First-principles data

Within DFT (r2SCAN), Sc₃Sn₄B (#119) is found to have a crystal density of 5.62 g/cc, a signed distance to the hull of all other phases (positive above) of 259 meV atom⁻¹, a cohesive energy of 4.26 eV atom⁻¹ and a D(EF) of 0.42 per eV per atom. Within DFT (r2SCAN), PIO₄ (#82) is found to have a crystal density of 4.40 g/cc, a signed distance to the hull of all other phases (positive above) of 28 meV atom⁻¹ and a cohesive energy of 4.01 eV atom⁻¹. Within DFT (r2SCAN), Cu₂AuGe (#51) is found to have a crystal density of 10.64 g/cc, a signed distance to the hull of all other phases (positive above) of 39 meV atom⁻¹, a cohesive energy of 3.77 eV atom⁻¹ and a D(EF) of 0.25 per eV per atom. Ga2IrO5 (P-1) was studied in DFT (r2SCAN), where its crystal density equals 7.58 g/cc, its signed distance to the hull of all other phases (positive above) equals 141 meV atom⁻¹ and its cohesive energy equals 4.89 eV atom⁻¹. CeTm2O4 (C2/m) was studied in r²SCAN+U, where its crystal density equals 8.41 g/cc. RuHg3Sn (R-3m) was studied in r²SCAN+rVV10, where its crystal density equals 11.47 g/cc, its signed distance to the hull of all other phases (positive above) equals 81 meV atom⁻¹, its cohesive energy equals 2.46 eV atom⁻¹ and its D(EF) equals 0.16 per eV per atom. Within DFT (r2SCAN), Pb₂ScOsO₆ (#46) is found to have a crystal density of 8.51 g/cc, a signed distance to the hull of all other phases (positive above) of 121 meV atom⁻¹, a cohesive energy of 5.26 eV atom⁻¹ and a D(EF) of 0.25 per eV per atom. Within r²SCAN+rVV10, SiTeO5 (Pnma) is found to have a crystal density of 4.87 g/cc, a signed distance to the hull of all other phases (positive above) of 16 meV atom⁻¹ and a cohesive energy of 4.95 eV atom⁻¹. In₂Ga₃N₅ (#5) was studied in DFT (r2SCAN), where its crystal density equals 6.55 g/cc, its signed distance to the hull of all other phases (positive above) equals 38 meV atom⁻¹ and its cohesive energy equals 4.12 eV atom⁻¹. GaNbMoO₇ (#7) was studied in r²SCAN+rVV10, where its crystal density equals 5.47 g/cc, its signed distance to the hull of all other phases (positive above) equals 45 meV atom⁻¹ and its cohesive energy equals 5.94 eV atom⁻¹. MnZn₂Ga₂P₄ (#8) was studied in r²SCAN+rVV10, where its crystal density equals 4.33 g/cc, its signed distance to the hull of all other phases (positive above) equals 67 meV atom⁻¹ and its cohesive energy equals 3.37 eV atom⁻¹. Within DFT (r2SCAN), Cu₂MoO₃ (#4) is found to have a crystal density of 5.85 g/cc, a signed distance to the hull of all other phases (positive above) of 51 meV atom⁻¹, a cohesive energy of 4.99 eV atom⁻¹ and a D(EF) of 0.18 per eV per atom. MgSc2SiSe6 (P-1) was studied in r²SCAN+rVV10, where its crystal density equals 4.37 g/cc and its cohesive energy equals 4.49 eV atom⁻¹. Within DFT (r2SCAN), YSi₅ (#166) is found to have a crystal density of 3.12 g/cc, a signed distance to the hull of all other phases (positive above) of 44 meV atom⁻¹, a cohesive energy of 4.85 eV atom⁻¹ and a D(EF) of 0.17 per eV per atom. Within r²SCAN+rVV10, V₂SiSe₅ (#2) is found to have a crystal density of 4.72 g/cc, a signed distance to the hull of all other phases (positive above) of 33 meV atom⁻¹ and a cohesive energy of 4.31 eV atom⁻¹. Within DFT (r2SCAN), manganese arsenide (#166) is found to have a crystal density of 6.09 g/cc, a signed distance to the hull of all other phases (positive above) of 20 meV atom⁻¹, a cohesive energy of 3.48 eV atom⁻¹ and a D(EF) of 0.37 per eV per atom. Measurements on MnAs (phase not stated) find a density of 6.18 g/cm³ (hexagonal).